{"compound": "tetragonal Ba2TiRuO6", "space_group": "I4/mmm, tetragonal", "system": "neutral O(i) center, 30 atoms per supercell", "method": "r²SCAN", "DOS within ~0.4 eV of E_F [states/eV per atom]": 0.174, "electron spin polarization in an energy window around E_F [%]": -97.15, "M_tot per cell [μ_B]": 6, "largest on-site spin moment [μ_B]": 1.276}
{"compound": "monoclinic Zr8C3N2", "space_group": "C2/m, monoclinic", "system": "neutral O(i) center, 26 atoms per supercell", "method": "GAM", "DOS within ~0.4 eV of E_F [states/eV per atom]": 0.366}
{"compound": "tetragonal Ba2Nb5O9", "space_group": "P4/mmm, tetragonal", "system": "Sb(Nb) center (5-fold site), substituted fraction x = 1/10", "method": "LDA", "DOS within ~0.4 eV of E_F [states/eV per atom]": 0.229}
{"compound": "orthorhombic TiMo3Se8", "space_group": "Pmm2, orthorhombic", "system": "Sb(Se) center (site 3 of 4), substituted fraction x = 1/16", "method": "rVV10", "DOS within ~0.4 eV of E_F [states/eV per atom]": 0.586}
{"compound": "monoclinic CuGaSn3O8", "space_group": "Cm, monoclinic", "system": "neutral Va(O) center (site 2 of 6), 26 atoms per supercell", "method": "GGA-PBEsol", "DOS within ~0.4 eV of E_F [states/eV per atom]": 0.097}
{"compound": "tetragonal YAuBi2", "space_group": "P4/mmm, tetragonal", "system": "neutral Au(Y) center, 32 atoms per supercell", "method": "LDA", "DOS within ~0.4 eV of E_F [states/eV per atom]": 0.509}
{"compound": "Au3Ag2In", "space_group": "P-6m2", "system": "neutral In vacancy, 24-atom cell", "method": "r2SCAN+SOC", "remark": "doubtful", "DOS within ~0.4 eV of E_F [states/eV per atom]": 0.329}
{"compound": "tetragonal Sr2YRh4Sb3", "space_group": "P-4m2, tetragonal", "system": "neutral Sr(i) center, 30 atoms per supercell", "method": "HSE06", "remark": "doubtful: the average over energy may be far from the value at the Fermi level itself, and can even change the other way", "DOS within ~0.4 eV of E_F [states/eV per atom]": 0.417}
{"compound": "CrAu3", "space_group": "I4/mmm", "method": "N12", "DOS within ~0.4 eV of E_F [states/eV per atom]": 0.402, "largest on-site spin moment [μ_B]": 3.547}
{"compound": "tetragonal WMoSn", "space_group": "I4/mmm, tetragonal", "method": "r2SCAN+SOC", "DOS within ~0.4 eV of E_F [states/eV per atom]": 0.351}
{"compound": "orthorhombic Ru2Ni3Si5", "space_group": "Cmmm, orthorhombic", "method": "HSE06", "DOS within ~0.4 eV of E_F [states/eV per atom]": 0.230}
{"compound": "monoclinic YRh2PtB", "space_group": "P2/m, monoclinic", "method": "LDA", "DOS within ~0.4 eV of E_F [states/eV per atom]": 0.154}
{"compound": "Co7NiB8", "space_group": "Pm", "method": "OFR2", "remark": "doubtful: the average over energy may be far from the value at the Fermi level itself, and can even change the other way", "DOS within ~0.4 eV of E_F [states/eV per atom]": 0.325}
{"compound": "monoclinic Nb5TiC6", "space_group": "C2/m, monoclinic", "system": "neutral Va(C) center (site 2 of 2), 36 atoms per supercell", "method": "GGA-PBEsol", "DOS within ~0.4 eV of E_F [states/eV per atom]": 0.341}
{"compound": "tetragonal Cu4Zn3", "space_group": "I4/mmm, tetragonal", "method": "GGA-PBEsol", "DOS within ~0.4 eV of E_F [states/eV per atom]": 0.263}
{"compound": "monoclinic ZrTiSn2S8", "space_group": "P2/m, monoclinic", "system": "Te(S) center (next to 2 Sn and 1 Zr), substituted fraction x = 1/16", "method": "r2SCAN+SOC", "DOS within ~0.4 eV of E_F [states/eV per atom]": 0.168}